Computed values

When Rh2NbGa (space group Fm-3m) is calculated with r2SCAN, the maximum on-site magnetic moment is 0.40 Bohr magnetons, the spontaneous magnetization is 0.22 T, the magnitude of the spin polarization at the Fermi level is 14 % and the energy change from FM to the most stable non-FM ordering is 7 meV per magnetic atom. When Ag₂V₂O₇ (space group #2) is calculated with r2SCAN+U, the maximum on-site magnetic moment is 0.41 Bohr magnetons, the spontaneous magnetization is 0.00 T and the energy change from FM to the most stable non-FM ordering is -36 meV per magnetic atom.